Calculated properties

Hg2ScAlF6 (Fm-3m, no. 225) was studied in DD-r²SCANH with spin-orbit coupling, where its offset of the lowest direct gap above the band gap computed with DD-r²SCANH equals 0.10 eV.

As measured, ThTe3 (P21/m) has a density of 7.4 g/cm³ (monoclinic, pycnometric). ThTe3 (P21/m, no. 11) was studied in r²SCAN+rVV10, where its crystallographic density Dx equals 7.15 g/cm³, its energy relative to competing phases equals -24 meV/atom and its cohesive energy Ec equals 4.63 eV atom⁻¹.

Within DFT (r2SCAN), LiScO2 (R-3m) is found to have an E_form of -3.20 eV atom⁻¹.

Eu(OH)I2 (P21/m, no. 11) was studied in DFT (r2SCAN), where its crystallographic density Dx equals 5.27 g/cm³, its energy relative to competing phases equals -23 meV/atom, its cohesive energy Ec equals 3.64 eV atom⁻¹ and its D(EF) equals 0.61 per eV per atom.

NaCuZrSe3 (Pnma, no. 62) was studied in DFT (r2SCAN), where its total magnetic moment per atom equals 0.00 μB per atom.

Within DFT (r2SCAN), Co2AlSi2 (P-3m1, no. 164) is found to have a crystallographic density Dx of 5.53 g/cm³, an energy relative to competing phases of 15 meV/atom, a cohesive energy Ec of 4.94 eV atom⁻¹ and a D(EF) of 0.26 per eV per atom.

Within DFT (r2SCAN), GdFe4Ni2Ga6 (Immm, no. 71) is found to have an atomic volume of 14.2 Å3/atom.

Within hybrid DFT (HSE06), BaV2F6 (P63/mcm, no. 193) is found to have a calculated Eg^dir of 3.39 eV.

Rb2AuRhCl6 (Fm-3m, no. 225) was studied in r²SCAN+rVV10, where its atomic volume equals 24.7 Å3/atom.

Within r²SCAN+U, K2MnO4 (C2/m) (remark: the magnetic order is undecided) is found to have a max. atomic moment of 0.83 Bohr magnetons, a Js of 0.10 T and an energy advantage of parallel spin alignment over the best alternative arrangement of 0.0 meV per magnetic atom.

Within DFT (r2SCAN), KTh2Se6 (Immm, no. 71) (spin polarisation off) is found to have a crystallographic density Dx of 6.20 g/cm³, a cohesive energy Ec of 4.80 eV atom⁻¹ and a D(EF) of 0.081 per eV per atom.

Within DFT (r2SCAN), BaAg3Ge2 (P6/mmm) is found to have an E_form of -0.09 eV atom⁻¹.

Within hybrid DFT (HSE06), RbLu3Au2O6 (R-3m) is found to have an atomic volume of 16.0 Å3/atom.

Within r²SCAN+rVV10, Cs2(OH)2·H2O (Imm2, no. 44) is found to have a crystallographic density Dx of 3.76 g/cm³, an energy relative to competing phases of 31 meV/atom and a cohesive energy Ec of 3.52 eV atom⁻¹.

Cu2ZnB2S5 (C2, no. 5) was studied in HSEsol, where its atomic volume equals 14.8 Å3/atom.

Within r²SCAN+rVV10, Rb2UHfSe6 (Fm-3m, no. 225) (spin polarisation off) is found to have a crystallographic density Dx of 5.94 g/cm³ and a cohesive energy Ec of 4.41 eV atom⁻¹.

Within r²SCAN+rVV10, Mn(OH)3·H2O (Pc, no. 7) is found to have a max. atomic moment of 3.29 Bohr magnetons, a Js of 0.00 T and an energy advantage of parallel spin alignment over the best alternative arrangement of -3 meV per magnetic atom.

Within DFT (r2SCAN), SrRh2Ge (R-3m, no. 166) is found to have a crystallographic density Dx of 8.26 g/cm³, an energy relative to competing phases of -13 meV/atom, a cohesive energy Ec of 4.79 eV atom⁻¹ and a D(EF) of 0.44 per eV per atom.

Within DFT (PBE), TaOsIr2 (P4/mmm, no. 123) is found to have a total magnetic moment per atom of 0.00 μB per atom.

Within DFT (r2SCAN), LuMgScSe4 (Imma, no. 74) (gap: G0W0, wavelength: 450, thickness: 500) is found to have a calculated Kane energy parameter of the lowest vertical band-to-band transition of 0.07 eV.

Within a learned potential, which relaxed it where DFT didn't, LuB2C6 (P2/m, no. 10) is found to have a volume of the structure optimised with an ML potential alone of 9.80 Å3/atom, a MLIP formation energy of the MLIP-relaxed structure of -0.171 eV atom⁻¹ and a distance to the convex hull for the structure optimised solely with a machine-learnt potential of 123 meV/atom.

Within r²SCAN+U+rVV10, Rb2WI2Br4 (I4/mmm, no. 139) is found to have a total magnetic moment per atom of 0.00 μB per atom.

Within DFT (PBE), CeScCSe (P63mc, no. 186) is found to have an E_form of -1.03 eV atom⁻¹.

Within HSEsol, Rb2TiSe3 (Cmcm, no. 63) is found to have a total magnetic moment per atom of 0.00 μB per atom.

Within G0W0@r²SCAN, LiAuS (Cmme) (start: r²SCAN) is found to have a minimum direct gap from r²SCAN-based G₀W₀ of 3.10 eV and a G₀W₀/r²SCAN gap difference Eg(direct) − Eg(fundamental) of 0.63 eV.

Within DFT (r2SCAN), SrPbO3 (R-3) is found to have a total magnetic moment per atom of 0.00 μB per atom.

Within DFT (r2SCAN), ScRuRhSb (P4/nmm, no. 129) is found to have an E_form of -0.73 eV atom⁻¹.

Mo3SeI4 (C2/m, no. 12) was studied in DFT (r2SCAN), where its atomic volume equals 36.5 Å3/atom.

RbAgS (Pnma, no. 62) was studied in r²SCAN+rVV10, where its total magnetic moment per atom equals 0.00 μB per atom.

Mn2CoAl (F-43m, no. 216) was studied in DFT (r2SCAN), where its atomic volume equals 12.4 Å3/atom.

Within DFT (r2SCAN), HoCd2Si2 (I4/mmm, no. 139) (remark: 4f moments left out) is found to have a total magnetic moment per atom of 0.00 μB per atom.

Within DFT (r2SCAN), Ge (P-6m2, no. 187) is found to have a total magnetic moment per atom of 0.00 μB per atom.